Simulation summary

## Ni on Si's site near the interface of pseudomorphic Si0.75Ge0.25 on Si(001), 1.9 Å into the Si from interface 1, at a site bonded to 4 Si
r2SCAN meta-GGA results
remark: one site in one model; one charge is only metastable
transition level above valence band of Si0.75Ge0.25 (+2/+1): -0.29 eV
transition level above valence band of Si0.75Ge0.25 (+1/0): -0.16 eV
transition level above valence band of Si0.75Ge0.25 (-1/-2): 0.61 eV